Computed values

With SevenNet-l3i5 (machine-learned potential), we obtain for BaCa2Ni3Sn3Ge6 (No. 42) a ΔH_f of -0.42 eV atom⁻¹.